{"compound": "Al self-diffusion along the coherent interface of Al(111) with Ti-terminated TiN(111)", "system": "matched at 1:1 surface cells, rotated by 0°, TiN strained by -5.6% and -5.6%", "method": "PBEsol", "remark": "the same calculation in r2SCAN missed its lab check; an idealized interface; may depend on the cell's width", "formation energy of the Al self-interstitial [eV]": 2.86}